DFT results

When substitutional F at the O site in a-InGaZnO with In:Ga:Zn = 10:1:1 (at an O site originally bonded to In at 2.09 Å, In at 2.15 Å, In at 2.26 Å, In at 2.42 Å) is calculated with HISS (remark: a learned potential made the glass; not checked against measurements; one site in one model; one of its charges may have a lower form; the ion has left its site, so it's more like an interstitial near a neutral vacancy), the transition level below conduction band (+1/-1) is -0.69 eV.

When Ni at an interstitial site (Ni_i) in rhombohedral AlF3 is calculated with r²SCAN with HSE06 band edges (remark: a lower state may be missing; less sure for a partly filled d or f shell; the host's gap may be too narrow), the transition level below conduction band (0/-1) is 1.60 eV and the transition level below conduction band (-1/-2) is 0.92 eV.

We ran DFT (r2SCAN) on H interstitial in amorphous In-W-O (In:W = 14:1) (156-atom sample no. 3) (remark: a learned potential made the glass; not checked against measurements; the RPA puts such levels lower in energy; the trap may ionise in a larger cell) and found that its transition level below conduction band (+1/-1, between each charge's most stable site) is -1.09 eV.

We ran HISS on O-vacancy defect in a-In-Ga-Zn-O of metal composition In:Ga:Zn = 5:1:6 (atomic) (mean over sites) (remark: a learned potential made the glass; not checked against measurements; leaves out sites that trap nothing, so probably too deep for the whole film; some of its traps are shallow in r2SCAN, and may ionise in a larger cell) and found that its transition level below conduction band (+2/0) is 0.11 eV and its transition level below conduction band (+2/0, with both charges kept at one site) is 0.23 eV.

When interstitial O in amorphous InGaZnO4 (at a site where it rests at charge 0 as a peroxide ion, with O bonded to Ga at 1.87 Å, Zn at 2.24 Å, and O bonded to Zn at 2.02 Å, Zn at 2.17 Å, In at 2.31 Å) is calculated with HSE06 (relaxed in HSE06) (remark: a learned potential made the glass; not checked against measurements, and a related check on crystals missed; one site in one model), the transition level below conduction band (-1/-2) is 1.37 eV and the transition level above valence band (-1/-2) is 1.37 eV.

When Fe_ad on free-standing ML h-BN is calculated with r²SCAN+rVV10 with spin–orbit coupling (remark: the conduction band edge is a weakly bound state; such values missed their lab check), the transition level below conduction band (+1/0) is 4.21 eV and the transition level below conduction band (0/-1) is 0.76 eV.

We ran DFT (r2SCAN) on N on O's site in amorphous Ga-Zn oxide (Ga:Zn = 1:5) (at an O site originally bonded to Zn at 1.85 Å, Zn at 1.94 Å, Zn at 2.02 Å, Zn at 2.44 Å) (remark: a learned potential made the glass; not checked against measurements, and a related check on crystals missed; a single hole may be bound too weakly; one site in one model; includes a lasting rearrangement of the glass) and found that its transition level below conduction band (+1/0) is 0.62 eV and its transition level above valence band (+1/0) is 0.72 eV.

When a molecule of O2 occupying an interstice in an amorphous oxide of In and Ga in the atomic ratio 1:5 (mean over sites beside voids) is calculated with HSE06 (relaxed in HSE06) (remark: a learned potential made the glass; not checked against measurements, and a related check on crystals missed), the transition level below conduction band (0/-2) is 0.92 eV, the transition level below conduction band (0/-1) is 1.10 eV and the transition level below conduction band (-1/-2) is 0.74 eV.

When substitutional N at the O site in a-InGaZnO with In:Ga:Zn = 3:1:1 (at an O site originally bonded to Zn at 1.92 Å, In at 2.06 Å, In at 2.08 Å) is calculated with HSE06 (relaxed in HSE06) (remark: a learned potential made the glass; not checked against measurements, and a related check on crystals missed; the RPA puts such levels lower in energy; one site in one model; includes a lasting rearrangement of the glass), the transition level below conduction band (+1/-1) is 0.50 eV.

We ran hybrid DFT (HSE06) on Rh replacing Ti (RhTi) in tetragonal perovskite BaTiO3 (remark: the perfect host is probably unstable at 0 K; less sure for a partly filled d or f shell; a charge may not be stable; the host's gap is unsure) and found that its transition level below conduction band (-2/-3) is 0.02 eV.

When H interstitial in amorphous Sn-Zn-O (Sn:Zn = 1:2) (154-atom sample no. 3) is calculated with DFT (r2SCAN) (remark: a learned potential made the glass; not checked against measurements; the RPA puts such levels lower in energy), the transition level below conduction band (+1/-1, between each charge's most stable site, counting only the hydride at -1) is -0.94 eV and the transition level below conduction band (+1/-1, between each charge's most stable site) is -0.52 eV.

We ran hybrid DFT (HSE06) on a-In2O3:O_i (at a site where it rests at charge 0 as a peroxide ion, with O bonded to In at 2.15 Å, In at 2.40 Å, and O bonded to In at 2.20 Å, In at 2.23 Å, In at 2.26 Å) (remark: a learned potential made the glass; not checked against measurements, and a related check on crystals missed; the RPA puts such levels lower in energy; one site in one model) and found that its transition level below conduction band (0/-2) is 0.50 eV.